DFT results

Q: What does optB86b-vdW give for HfNb2Te9 (space group P2_1/m, no. 11)?
A: The magnetic moment per atom is 0.00 μB per atom.

Q: What does r²SCAN give for TaNb11Si11B (space group Imm2, no. 44)?
A: The magnetic moment per atom is 0.00 μB per atom.

Q: What does r²SCAN give for MnAl2B (space group Pmmm, no. 47)?
A: The maximum local magnetic moment is 1.22 μB, the net magnetization is 0.00 T, the abs(P(EF)) is 0.00 % and the magnetic energy difference ΔE = E_other − EFM (lowest-energy other order) is -43 meV per magnetic atom.

Q: What does PBE0 give for CaCdW2O8 (space group C2/m, no. 12)?
A: The heat of formation is -2.25 eV atom⁻¹.

Q: What does r²SCAN give for the (112) surface of Hf4MnOs2Ir (space group P4/mmm, no. 123) (no spin)?
A: The surface formation energy is 2.64 J m-2.

Task: estimate the r²SCAN result for Rb3LaIrO6 (space group P6_3/mmc, no. 194).
Answer: magnetic moment per atom 0.00 μB per atom

Task: estimate the HSE06+D3 result for Cs3CaMgZnAs3 (space group Aem2, no. 39).
Answer: magnetic moment per atom 0.00 μB per atom

Q: What does r²SCAN give for γ-NaAlO2?
A: The self-trapped hole level depth is 1.97 eV and the self-trapping energy EST of a hole is 0.66 eV.